DFT results

- CoFeN2 (R3m): r²SCAN Co-3d N(E_F) per eV per Co atom 0.84, Fe-3d N(E_F) per eV per Fe atom 0.63, N-2p N(E_F) per eV per N atom 0.25
- C₂₁H₁₄INO₂S (P1̄, triclinic): r²SCAN+rVV10 calculated minimum vertical gap between the valence and conduction bands 1.96 eV, calculated E_g^SOC 1.93 eV
- YInGeS₄ (P2₁, monoclinic): r²SCAN+rVV10 4d orbital population per Y atom (occupied states) 1.7, 5s orbital population per In atom (occupied states) 1.9, In 5s-band center vs. VBM (occupied states) -2.63 eV, 5p orbital population per In atom (occupied states) 0.9, 4s orbital population per Ge atom (occupied states) 1.2, Ge 4s-band center vs. VBM (occupied states) -10.55 eV
- Au₂Br₃Cl (P1̄, triclinic): r²SCAN+rVV10 average Au Bader charge 0.42 e, average Br Bader charge -0.16 e, average Cl Bader charge -0.38 e
- Sr₄Ag₃Ga (Pmm2, orthorhombic): r²SCAN real part of the relative permittivity at 633 nm -6.7, imaginary part of the dielectric function at 633 nm 9.3
- Na3MnAs2 (Ibam): r²SCAN ΔH_f -0.5 eV per atom
- Rb₂SmTmS₄ (P2/m, monoclinic): r²SCAN+rVV10 energy separation ΔE to the next valence band 0.00 eV
- LaPd2B2C (I4/mmm): r²SCAN worst-axis ρ_0λ 19.9 ×10⁻¹⁶ Ω m²
- Hf2Ti3Si4 (P21/c): r²SCAN absorption cross section per unit volume of a small sphere in water from 400 to 700 nm 14 μm²/μm³, absorption cross section per unit volume of a small sphere in water from 700 to 1350 nm 5.9 μm²/μm³
- Ni₁₂IrPt₃ (P4/mmm, tetragonal): r²SCAN ΔH_f -0.1 eV per atom
- Sr₈TlIn₂ (C2/m, monoclinic): r²SCAN 6s orbital population per Tl atom (occupied states) 1.7, centroid of the occupied Tl 6s PDOS (E_F = 0) -6.45 eV, 6p orbital population per Tl atom (occupied states) 3.7, centroid of the occupied Tl 6p PDOS (E_F = 0) -0.99 eV, 5s orbital population per In atom (occupied states) 1.6, centroid of the occupied In 5s PDOS (E_F = 0) -5.13 eV
- La₄SbPSe₂ (P2/m, monoclinic): r²SCAN+rVV10 unscreened intraband plasma energy 3.67 eV, minimum Drude plasma frequency over polarization directions 3.59 eV, first (lowest) plasmon energy 1.40 eV, photon-energy span of the clear window above the plasmon 0.31 eV, percentage of solar radiation absorbed by an opaque slab 61 %, visible light transmission (VLT) through a 10 nm film 58 %
- K₃NaCu₂H₆ (P3̄m1, trigonal): r²SCAN electron DOS effective mass 0.99 m₀, electron effective density of states (Nc) at 300 K 2.5e+19 per cm³, spacing of the two lowest CBs 2.09 eV, hole effective mass 3.0 m₀, hole DOS effective mass 12 m₀, effective density of states at the valence band edge at 300 K 1e+21 per cm³
- CaNiAs2 (Cmcm): r²SCAN hyperbolic spectral bandwidth Δ(ħω) 0.00 eV, mean imaginary part of the interband dielectric function from 800 to 2500 nm 29
- Cu₄Au₄Ga (I4/mmm, tetragonal): r²SCAN elastic constant C11 160 GPa, elastic constant C12 140 GPa, elastic constant C13 143 GPa, elastic constant C33 154 GPa, elastic constant C44 48.3 GPa, elastic constant C66 33.6 GPa
- MgCuP (Pnma, orthorhombic): r²SCAN elastic constant C11 197 GPa, elastic constant C12 41.6 GPa, elastic constant C13 55.7 GPa, elastic constant C22 192 GPa, elastic constant C23 73.2 GPa, elastic constant C33 181 GPa
- SbAt3Cl8 (P-1), 121Sb Mössbauer spectrum: r²SCAN+rVV10 isomer shift at Sb nuclei (InSb standard) 3.99 mm/s, eQV_zz(Sb) -5.05 mm/s, electric field gradient V_zz at Sb 11.5 ×10²¹ V/m², (V_xx − V_yy)/V_zz at the Sb site 0.38
- Zr₃Au₂Al (Fd3̄m, cubic): r²SCAN magnitude of e²qQ/h at the Al site 2.14 MHz, highest Al NQR frequency 0.643 MHz
- LaBiSb₂ (P4/mmm, tetragonal): r²SCAN+rVV10 mean imaginary part of the interband dielectric function from 800 to 2500 nm 36
- PdCu3Al2 (Fddd): r²SCAN bulk modulus B_0 156 GPa
- HfFe₅P₃ (P2₁/m, monoclinic): r²SCAN Hf-5d N(E_F) per eV per Hf atom 0.36, Fe-3d N(E_F) per eV per Fe atom 0.55, P-3p N(E_F) per eV per P atom 0.092
- NiPd2F9 (P321): r²SCAN+U shifted to the HSE06 gap optical absorption edge at 10 μm⁻¹ (direct transitions only) 0.92 eV, photovoltaic efficiency limit of a 0.5 μm film from direct optical transitions 23.8 %
- VRuGe (P3̄m1, trigonal): r²SCAN free-carrier plasma frequency 3.63 eV, root-mean-square Fermi velocity 3.26 ×10⁵ m/s, λ × ρ_0 13.3 ×10⁻¹⁶ Ω m², ħω_p,min 3.54 eV, plasma frequency along the direction where it is highest 3.68 eV, ρ × λ (best axis) 13.0 ×10⁻¹⁶ Ω m²
- V₄MnRu₅ (P4/mmm, tetragonal): r²SCAN free-carrier plasma frequency 3.86 eV, root-mean-square Fermi velocity 3.21 ×10⁵ m/s, λ × ρ_0 11.9 ×10⁻¹⁶ Ω m², ħω_p,min 2.59 eV, plasma frequency along the direction where it is highest 4.36 eV, ρ × λ (best axis) 9.11 ×10⁻¹⁶ Ω m²